Computed values

crystal; space group; functional; result
Sr2HgIn; Fm-3m; r2SCAN+rVV10; "density 6.40 g/cm³; energy above competing phases 10 meV/atom; cohesive energy 2.39 eV/atom; states at Fermi level 0.71 per eV per atom"
ScHf(CN2)2N; P21/m; r2SCAN+rVV10; "density 4.81 g/cm³; energy above competing phases 49 meV/atom; cohesive energy 6.61 eV/atom"
LiMg₇Fe₈Ge₈; P4mm; r2SCAN meta-GGA; "density 5.25 g/cm³; energy above competing phases 51 meV/atom; cohesive energy 3.58 eV/atom; states at Fermi level 0.42 per eV per atom"
MnRe2O6; P-31m; r2SCAN meta-GGA; "density 9.79 g/cm³; cohesive energy 5.70 eV/atom; states at Fermi level 0.009 per eV per atom"